Calculated properties

DFT-LDA predicts that a Si substitutional on Al (site 1 of 4) in Ag5Cu2Al7 [P-6m2] (Si doping level: 3.57%) has a DOS near EF (about ±0.4 eV) of 0.275 states/eV per atom.

r2SCAN meta-GGA gives a neutral vacant Co site (next to 6 Co, 3 Ni and 3 Pd) in Co3PdNi2 [P-6m2] (54-site supercell) a DOS near EF (about ±0.4 eV) of 0.982 states/eV per atom, a spin polarization near EF of -69.85 % and a maximum spin magnetic moment on a single atom of 2.085 μB.

LAK predicts that a Ti substitutional on W (site 3 of 5) in ordered WGe0.2Si1.8 [I4mm] (Ti doping level: 10%) has a DOS near EF (about ±0.4 eV) of 0.179 states/eV per atom.

HSE06 hybrid DFT gives a neutral vacant Mo site (next to 1 Mo, 4 Ta and 3 W) in Ta3W2Mo4 [P-3m1] (36-site supercell) a DOS near EF (about ±0.4 eV) of 0.458 states/eV per atom.

DFT (PBEsol) predicts that the neutral H interstitial in TiV2Cr [P4/mmm] (32-site supercell) has a DOS near EF (about ±0.4 eV) of 1.357 states/eV per atom.

MS1 gives a Pd substitutional on Pt in Ta4Pt [I4/m] (on 1 of 5 sublattice sites) a DOS near EF (about ±0.4 eV) of 0.762 states/eV per atom.

BEEF-vdW gives a neutral vacant S site (next to 2 Cd and 4 Sn) in Cd4SnS5 [I4/mmm] (50-site supercell) a DOS near EF (about ±0.4 eV) of 0.102 states/eV per atom.

HSE06 hybrid DFT predicts that a neutral Ti vacancy (site 1 of 2) in Al4Ti3C6 [R-3m] (52-atom cell) has a DOS near EF (about ±0.4 eV) of 0.181 states/eV per atom.

HISS gives neutral Zr on the Cu site in Zr2CuAs4 [P-4m2] (28-site supercell) a DOS near EF (about ±0.4 eV) of 0.239 states/eV per atom.

r2SCAN meta-GGA gives MgCu5 [P6/mmm] a DOS near EF (about ±0.4 eV) of 0.319 states/eV per atom.

r2SCAN meta-GGA gives Fe4Pd5 [I4/mmm] a DOS near EF (about ±0.4 eV) of 0.822 states/eV per atom, a spin polarization near EF of -66.45 % and a maximum spin magnetic moment on a single atom of 3.289 μB.

r2SCAN meta-GGA gives a neutral vacant Hf site in HfZrRuRh [F-43m] (32-site supercell) a DOS near EF (about ±0.4 eV) of 0.633 states/eV per atom.

DFT (PBEsol) gives a neutral Pd vacancy in Pd2Ag2Al [I4/mmm] (25-atom cell) a DOS near EF (about ±0.4 eV) of 0.289 states/eV per atom.

r2SCAN meta-GGA gives Re substituting for Ir in Ir [I4/mmm] (1 in 36) a DOS near EF (about ±0.4 eV) of 0.883 states/eV per atom.

LDA (VWN) gives a Pd substitutional on Si in Hf2Si [I4/mcm] (on 1 of 8 sublattice sites) a DOS near EF (about ±0.4 eV) of 0.663 states/eV per atom.

optB88-vdW predicts that a Pt substitutional on Pd (site 1 of 3) in Ca2Pd4Ga3Si [P-4m2] (Pt doping level: 25%) has a DOS near EF (about ±0.4 eV) of 0.500 states/eV per atom.

r2SCAN meta-GGA gives a neutral Ti vacancy (site 3 of 5) in ZrTi7C4 [Pm] (36-atom cell) a DOS near EF (about ±0.4 eV) of 0.611 states/eV per atom.

LAK gives neutral Ga on the Pd site in Ca2Pd3Ga [R-3m] (24-site supercell) a DOS near EF (about ±0.4 eV) of 0.383 states/eV per atom.

r2SCAN meta-GGA predicts that a neutral vacant Ti site (site 3 of 4) in Ti8ZnSb2 [P-1] (33-site supercell) (remark: doubtful: the average over energy may be far from the value at the Fermi level itself, and can even change the other way) has a DOS near EF (about ±0.4 eV) of 1.069 states/eV per atom.

DFT-LDA predicts that a Pd substitutional on Ag in Ba3SrAg [Pm-3m] (Pd doping level: 25%) has a DOS near EF (about ±0.4 eV) of 1.101 states/eV per atom.

r²SCAN+rVV10+SOC gives TaNb3V2C3 [P3m1] a DOS near EF (about ±0.4 eV) of 0.449 states/eV per atom.

HSE06 hybrid DFT predicts that Mg3ZrAu2 [Pmc21] has a DOS near EF (about ±0.4 eV) of 0.419 states/eV per atom.

r2SCAN meta-GGA gives Cd substituting for Al (next to 5 Al, 4 Co and 1 Sc) in ScCo4Al8 [Immm] (1 in 16) a DOS near EF (about ±0.4 eV) of 0.653 states/eV per atom.

DFT-LDA predicts that a neutral Rh-on-Ni antisite in Rh3Ni [Pmmm] (32-atom cell) has a DOS near EF (about ±0.4 eV) of 1.564 states/eV per atom.

HSE06 hybrid DFT predicts that a neutral vacant Ni site in Rh2NiInC [P4/mmm] (30-site supercell) has a DOS near EF (about ±0.4 eV) of 0.280 states/eV per atom.

HSE06 hybrid DFT gives Zn substituting for Al (6-fold site) in Sr2CaAg2Al7 [C2/m] (1 in 21) a DOS near EF (about ±0.4 eV) of 0.348 states/eV per atom.

r²SCAN+SOC gives Ga substituting for Al (site 6 of 7) in Ti4ZnAl11 [P4mm] (4.55% Ga) a DOS near EF (about ±0.4 eV) of 0.344 states/eV per atom.

AM05 predicts that ZrTiTaGe2 [Cmmm] has a DOS near EF (about ±0.4 eV) of 0.522 states/eV per atom.

OFR2 predicts that a Hf substitutional on Al in Pt3Al [P4/mbm] (on 1 of 8 sublattice sites) has a DOS near EF (about ±0.4 eV) of 0.564 states/eV per atom.

SOGGA predicts that the neutral N interstitial in CaAg2Ga2 [P4/nmm] (30-site supercell) has a DOS near EF (about ±0.4 eV) of 0.398 states/eV per atom.

r2SCAN meta-GGA predicts that a Ge substitutional on In in Ti2Ir2Co2ZnIn [P-4m2] (on 1 of 4 sublattice sites) has a DOS near EF (about ±0.4 eV) of 0.380 states/eV per atom, a spin polarization near EF of 41.31 %, a net μ_spin per cell of 5.745 μB and a maximum spin magnetic moment on a single atom of 1.280 μB.

DFT-LDA predicts that SrIrRhO6 [P312] has a DOS near EF (about ±0.4 eV) of 0.812 states/eV per atom and a maximum spin magnetic moment on a single atom of 0.000 μB.